Simulation summary

Calculations on Mg3Y2Sc (110) in P4/mmm (d_slab = 10.4 Å) with DFT-r2SCAN yield a calculated band gap of 0.0 eV.
Calculations on vanadium substituting for Ru in B2 RuAl (substituted fraction x = 1/16) with DFT-HSE06 (remark: doubtful: it includes the strain energy of another functional's geometry) yield an energy of substitution of 0.1 eV.
With DFT-r2SCAN, we obtain for Sr2HfSnO6 (100) in I4/m (d_slab = 11.4 Å) a VBM depth below vacuum of 6.3 eV.
With DFT-r2SCAN, we obtain for Au3Al3SeS5 in Cm a calculated band gap of 1.9 eV.
With DFT (LDA), we obtain for As substituting for Sn (6-fold site) in Ni3Sn2 in C2/m (substituted fraction x = 1/12) (remark: doubtful: it includes the strain energy of another functional's geometry) an energy of substitution of 0.1 eV.
With DFT-HSE06, we obtain for a neutral Ag vacancy in Au3Ag in P63/mmc (supercell size: 24 atoms) (remark: doubtful) a DOS near E_F (about ±0.4 eV) of 0.196 states/eV per atom.
Calculations on wolframite-type MgMoO4 (110) (d_slab = 10.9 Å) with DFT-HSE06 yield an EA of 4.5 eV.
Calculations on Zr substituting for Ti in Ti2Si3 in P63/mmc (substituted fraction x = 1/16) with DFT-r2SCAN yield an energy of substitution of -0.2 eV.